DFT results

Q: What does r2SCAN+SOC give for Ge (space group P63/mmc)?
A: The N(E) within ~0.2 eV of EF is 0.415 states/eV per atom and the mean magnitude of the group velocity on the Fermi surface is 13.03 10⁵ m/s.

Q: What does LDA give for the Ti₃Cu₂Al (010) surface (space group Pmmn, orthorhombic) (12.5 Å thick)?
A: The N(E) within ~0.2 eV of EF is 0.873 states/eV per atom.

Task: estimate the AM05 result for TaNb₂CN₂ (space group Immm, orthorhombic).
Answer: N(E) within ~0.2 eV of EF 0.443 states/eV per atom

Task: estimate the optB88-vdW result for the ordered Ti₀.₅Zr₀.₅N (110) surface (space group P4/mmm, tetragonal) (4.4 Å thick).
Answer: N(E) within ~0.2 eV of EF 0.560 states/eV per atom

Task: estimate the PBE result for the Zr₄CoAu (100) surface (space group I422, tetragonal) (10.0 Å thick).
Answer: N(E) within ~0.2 eV of EF 1.396 states/eV per atom

Q: What does r²SCAN give for the PdNiSi₂ (001) surface (space group P2₁/m, monoclinic) (11.8 Å thick)?
A: The N(E) within ~0.2 eV of EF is 0.383 states/eV per atom.

Q: What does PBEsol give for Fe₃Co (space group Pmma, orthorhombic) (remark: doubtful)?
A: The N(E) within ~0.2 eV of EF is 0.642 states/eV per atom and the spin polarisation of the electronic states near the Fermi level is 9.52 %.

Task: estimate the PBE result for RhCoAl2 (space group P4/mmm).
Answer: N(E) within ~0.2 eV of EF 0.339 states/eV per atom, mean magnitude of the group velocity on the Fermi surface 3.714 10⁵ m/s, spin polarisation of the electronic states near the Fermi level 30.92 % and maximum atom-resolved spin moment 0.308 μ_B

Task: estimate the PBEsol result for the (100) surface of MnFeNi2 (space group I-4m2) (5.2 Å film) (remark: not the ground state; doubtful).
Answer: N(E) within ~0.2 eV of EF 1.034 states/eV per atom

Q: What does BLYP give for PtCu₂ (space group P3̄m1, trigonal)?
A: The N(E) within ~0.2 eV of EF is 0.367 states/eV per atom and the mean magnitude of the group velocity on the Fermi surface is 8.182 10⁵ m/s.

Task: estimate the PBEsol result for B1 columbium carbide.
Answer: N(E) within ~0.2 eV of EF 0.358 states/eV per atom and mean magnitude of the group velocity on the Fermi surface 8.246 10⁵ m/s

Task: estimate the PBE result for the CoAuSi₄ (112̄0) surface (space group R3̄m, rhombohedral) (5.9 Å thick).
Answer: N(E) within ~0.2 eV of EF 0.451 states/eV per atom